Calculated properties

Within HISS, tetragonal Cs<sub>2</sub>TeCl<sub>4</sub>Br<sub>2</sub>(100) surface [I4/mmm] (film 11.3 angstroms in thickness) (remark: doubtful: it includes the strain energy of another functional's geometry) is found to have a surface formation energy of 0.07 J/m^2.
hexagonal HCoOCl(11-20) surface [P6<sub>3</sub>mc] (film 6.6 angstroms in thickness) was studied in HISS (remark: doubtful: it includes the strain energy of another functional's geometry), where its surface formation energy equals 0.32 J/m^2.
Within DFT (PBEsol), the (101) surface of AgAl6 [I4/mmm] (8.6 Å film) is found to have a surface formation energy of 1.12 J/m^2.
monoclinic PtCaSi(010) surface [P2<sub>1</sub>/c] (film 11.5 angstroms in thickness) was studied in MS1 (remark: doubtful: it includes the strain energy of another functional's geometry), where its surface formation energy equals 1.10 J/m^2.
cubic Al<sub>12</sub>Ni(001) surface [Im-3] (film 11.2 angstroms in thickness) was studied in r2SCAN+rVV10, where its surface formation energy equals 1.17 J/m^2.
Within SevenNet-l3i5+D3(BJ) (machine-learned potential), the (001) surface of Ca2CdO3 [Immm] (5.0 Å film) is found to have a surface formation energy of 1.84 J/m^2.
Within r2SCAN+rVV10, orthorhombic NiPd<sub>2</sub>(010) surface [Immm] (film 9.2 angstroms in thickness) (remark: doubtful: it includes the strain energy of another functional's geometry) is found to have a surface formation energy of 2.23 J/m^2.
Within HSE03+SOC, triclinic Sc<sub>2</sub>GeTe<sub>4</sub>(001) surface [P-1] (film 6.4 angstroms in thickness) (remark: doubtful: it includes the strain energy of another functional's geometry) is found to have a surface formation energy of 0.56 J/m^2.